Crystal & Case & Theory & Result \\
\hline
an isolated pair of neutral W atoms & lowest electronic state found, spin-unrestricted & scalar-relativistic r2SCAN & total spin squared ⟨S²⟩ at an interatomic distance of 0.45 Å 0.00; total spin squared ⟨S²⟩ at an interatomic distance of 0.5 Å 2.01; total spin squared ⟨S²⟩ at an interatomic distance of 0.6 Å 2.00; total spin squared ⟨S²⟩ at an interatomic distance of 0.7 Å 2.00; total spin squared ⟨S²⟩ at an interatomic distance of 0.8 Å 0.95; total spin squared ⟨S²⟩ at an interatomic distance of 0.9 Å 0.75 \\
two-atom system of uncharged Nb and Ag in free space & lowest electronic state found, spin-unrestricted & scalar-relativistic r2SCAN & total spin squared ⟨S²⟩ at an interatomic distance of 0.7 Å 6.03; total spin squared ⟨S²⟩ at an interatomic distance of 0.8 Å 6.04; total spin squared ⟨S²⟩ at an interatomic distance of 0.9 Å 6.04; total spin squared ⟨S²⟩ at an interatomic distance of 1 Å 6.04; total spin squared ⟨S²⟩ at an interatomic distance of 1.1 Å 6.04; total spin squared ⟨S²⟩ at an interatomic distance of 1.2 Å 6.03 \\
two-atom system of uncharged K and Ti in free space & lowest electronic state found, spin-unrestricted & scalar-relativistic r2SCAN & total spin squared ⟨S²⟩ at an interatomic distance of 0.2 Å 0.78; total spin squared ⟨S²⟩ at an interatomic distance of 0.25 Å 3.75; total spin squared ⟨S²⟩ at an interatomic distance of 0.3 Å 3.75; total spin squared ⟨S²⟩ at an interatomic distance of 0.35 Å 3.75; total spin squared ⟨S²⟩ at an interatomic distance of 0.4 Å 0.76; total spin squared ⟨S²⟩ at an interatomic distance of 0.45 Å 0.75 \\
two-atom system of uncharged Si and Tl in free space & lowest electronic state found, spin-unrestricted & scalar-relativistic r2SCAN & total spin squared ⟨S²⟩ at an interatomic distance of 0.6 Å 0.75; total spin squared ⟨S²⟩ at an interatomic distance of 0.7 Å 0.76; total spin squared ⟨S²⟩ at an interatomic distance of 0.8 Å 0.75; total spin squared ⟨S²⟩ at an interatomic distance of 0.9 Å 0.76; total spin squared ⟨S²⟩ at an interatomic distance of 1 Å 0.76; total spin squared ⟨S²⟩ at an interatomic distance of 1.1 Å 0.76 \\